Computed values

* orthorhombic Cd2 Se3 Zn1 in Imm2, no. 44: PBEsol-1/2 PBEsol-1/2 lowest direct band gap minus fundamental band gap 0.00 eV
* hexagonal Ga1 Lu1 O3 in P63cm, no. 185: HSE06 with spin-orbit coupling where it matters, over all directions electron effective mass 0.38 m_0
* scheelite-type CaMoO4 in I41/a: r2SCAN+rVV10 shear modulus of elasticity 43 GPa, elastic modulus (E) 110 GPa; vs expt.: shear modulus 40 GPa (tetragonal, single crystal, 298 K, Hill average of single-crystal constants, adiabatic, ultrasonic pulse), Young's modulus 103 GPa
* AgBi3 in Imm2: rev-vdW-DF2 cell volume per atom 29.0 Å³/atom
* orthorhombic Ge8 Mn11 in Pnma, no. 62: r²SCAN cell volume per atom 14.1 Å³/atom
* triclinic Mn21 O40 in P1, no. 1: r2SCAN+U magnetization M 0.97 μB per atom
* orthorhombic Hf1 Mo1 O4 in Cmmm, no. 65: r²SCAN formation energy from the elements -2.83 eV per atom
* AuP2 in P21/c: derived from HSE06, and from the study of doping limits (r2SCAN, against HSE06's band edges) Fermi energy range ΔE_F between the two doping limits 1.24 eV
* orthorhombic Ag3 Sn2 in Pnma, no. 62: r2SCAN+rVV10 cell volume per atom 20.8 Å³/atom
* orthorhombic Cd2 Hg1 S1 Se2 in Imm2, no. 44, gap: HSE06, wavelength: 589, thickness: 500: r2SCAN with spin-orbit coupling, by independent particles and with the shift to HSE06's gap, where absorption reaches 1 per μm absorption onset (α = 1 μm⁻¹) with SOC 1.14 eV
* rhombohedral BaBiO3 in R-3: r²SCAN formation energy from the elements -1.99 eV per atom
* monoclinic In1 O9 V3 in C2/c, no. 15: r²SCAN shear modulus of elasticity 21 GPa, elastic modulus (E) 52 GPa
* Heusler ScPd2Ga: r²SCAN formation energy from the elements -0.88 eV per atom
* 4Hc-TaSe2: vdW-DF-cx theoretical band gap E_g 0.00 eV; vs expt.: TaSe2 (phase not stated): band gap 0 eV (a metal, no gap)
* Tb2PbTe in R-3m: HSE (remark: 4f levels left out) theoretical band gap E_g 0.00 eV
* tetragonal O48 Sr16 Ta7 V1 Y8 in I4/m, no. 87: r²SCAN formation energy from the elements -3.43 eV per atom